Calculated properties

At the LDA level, a (001) slab of Y-Ir-Ga compound YIrGa (No. 62) (11.5-Å-thick slab) shows a near-Fermi-level density of states (DOS, window half-width ≈ 0.2 eV) of 0.654 states/eV per atom. According to GGA-PBEsol, a (010) slab of Mo-Pd compound MoPd₅ (No. 65) (5.8-Å-thick slab) has a near-Fermi-level density of states (DOS, window half-width ≈ 0.2 eV) of 1.105 states/eV per atom. At the HSE level, a thin (110)-oriented layer of Ru-Ni-Cu-Al compound RuNi₂Cu₂Al₅ (≈8-Å-thick layer with the outermost Al substituted by In, indices in the ordered crystal's lattice basis) shows a near-Fermi-level density of states (DOS, window half-width ≈ 0.2 eV) of 0.336 states/eV per atom. At the r²SCAN level, a (110) slab of Mg-Ta-Pd compound Mg₃TaPd₄ (No. 123) (4.1-Å-thick slab) (remark: doubtful) shows a near-Fermi-level density of states (DOS, window half-width ≈ 0.2 eV) of 0.661 states/eV per atom. According to HSE, a (001) slab of tantalum rhodium silicide (TaRhSi) (No. 62) (10.9-Å-thick slab) has a near-Fermi-level density of states (DOS, window half-width ≈ 0.2 eV) of 0.338 states/eV per atom. According to r2SCAN+SOC, the (11-20) surface of Hf2ZrC2N (P3m1) (4.9 Å film) has a near-Fermi-level density of states (DOS, window half-width ≈ 0.2 eV) of 0.398 states/eV per atom. According to HISS, the (100) surface of RhPdAs (P4/nmm) (9.6 Å film) has a near-Fermi-level density of states (DOS, window half-width ≈ 0.2 eV) of 0.283 states/eV per atom. According to r2SCAN+D3(BJ)-ATM, a (001) slab of TiNiSi-type AlPdY (3.8-Å-thick slab) has a near-Fermi-level density of states (DOS, window half-width ≈ 0.2 eV) of 0.779 states/eV per atom. At the r²SCAN level, strontium copper manganese germanide (SrCuMnGe₂) (No. 119) shows a near-Fermi-level density of states (DOS, window half-width ≈ 0.2 eV) of 0.299 states/eV per atom, a spin polarization near EF of 9.95 % and a maximum spin magnetic moment on a single atom of 3.735 μ_B. According to r²SCAN, a thin (100)-oriented layer of Zr-Pd-Cu compound ZrPd₂Cu (t_film ≈ 8 Å, surface ∥ parent {110}_tet, Ni replacing the outermost Cu) (remark: doubtful) has a near-Fermi-level density of states (DOS, window half-width ≈ 0.2 eV) of 0.856 states/eV per atom. At the BEEF-vdW level, a (0001) slab of La-Pt-Zn compound La₂Pt₆Zn (No. 164) (18.2-Å-thick slab) shows a near-Fermi-level density of states (DOS, window half-width ≈ 0.2 eV) of 0.291 states/eV per atom. According to GGA-PBEsol, a (110) slab of Sc-V-Au compound ScVAu₄ (No. 123) (9.7-Å-thick slab) has a near-Fermi-level density of states (DOS, window half-width ≈ 0.2 eV) of 0.694 states/eV per atom and a maximum spin magnetic moment on a single atom of 1.864 μ_B. According to r²SCAN, a (10-10) slab of Sr-Pt-In compound Sr₂PtIn₆ (No. 164) (11.2-Å-thick slab) (remark: doubtful) has a near-Fermi-level density of states (DOS, window half-width ≈ 0.2 eV) of 0.411 states/eV per atom. According to LDA, the Cu-Zn-Al compound Cu₄Zn₄Al (No. 139) has a near-Fermi-level density of states (DOS, window half-width ≈ 0.2 eV) of 0.228 states/eV per atom. According to r²SCAN, the (110) surface of IrCoPtAl (P4mm) (7.8 Å film) has a near-Fermi-level density of states (DOS, window half-width ≈ 0.2 eV) of 0.597 states/eV per atom, a spin polarization near EF of -45.52 % and a maximum spin magnetic moment on a single atom of 2.204 μ_B. According to rev-vdW-DF2, a thin (101)-oriented layer of Y-Au-Bi compound YAuBi₂ (thickness ≈ 8 Å, indexed as {112} in the underlying tetragonal cell) has a near-Fermi-level density of states (DOS, window half-width ≈ 0.2 eV) of 0.501 states/eV per atom. At the HSE level, a (101) slab of Ta-W-Ru compound Ta₃WRu₂ (No. 123) (6.0-Å-thick slab) shows a near-Fermi-level density of states (DOS, window half-width ≈ 0.2 eV) of 0.873 states/eV per atom. According to r²SCAN, a (110) slab of gold gallium antimonide (Au₂GaSb) (No. 122) (6.4-Å-thick slab) has a near-Fermi-level density of states (DOS, window half-width ≈ 0.2 eV) of 0.343 states/eV per atom. According to N12, a (010) slab of barium copper phosphide (BaCu₂P₄) (No. 70) (12.6-Å-thick slab) has a near-Fermi-level density of states (DOS, window half-width ≈ 0.2 eV) of 0.126 states/eV per atom. At the HSEsol level, a (100) slab of In-Sn-Bi compound InSnBi (No. 107) (7.2-Å-thick slab) (remark: doubtful) shows a near-Fermi-level density of states (DOS, window half-width ≈ 0.2 eV) of 0.291 states/eV per atom. At the optB88-vdW level, palladium titanium germanide (PdTi₂Ge₂) (No. 127) shows a near-Fermi-level density of states (DOS, window half-width ≈ 0.2 eV) of 0.693 states/eV per atom. According to GGA-PBEsol, a thin (110)-oriented layer of Nb-Rh-Al compound NbRhAl₂ (≈8-Å-thick layer with the outermost Al substituted by Cu, indices in the ordered crystal's lattice basis) has a near-Fermi-level density of states (DOS, window half-width ≈ 0.2 eV) of 0.897 states/eV per atom. At the LDA (VWN) level, the (001) surface of IrInO4 (P2/c) (7.9 Å film) shows a near-Fermi-level density of states (DOS, window half-width ≈ 0.2 eV) of 0.698 states/eV per atom. At the MGGAC level, a (010) slab of palladium arsenide (Pd₃As₂) (No. 72) (20.5-Å-thick slab) shows a near-Fermi-level density of states (DOS, window half-width ≈ 0.2 eV) of 0.339 states/eV per atom.